DFT results

We ran WC on In4N2SbAs (Pmm2) (1 + 1 superlattice) and found that its DOS within ~0.4 eV of E_F is 0.276 states/eV per atom. We ran r²SCAN on TlYbSSe (R3m) and found that its DOS within ~0.4 eV of E_F is 1.279 states/eV per atom.